Computed values

Q: What does HSE06+D3 give for TaO2Br (space group Cmcm)?
A: The E_f is -2.34 eV/atom.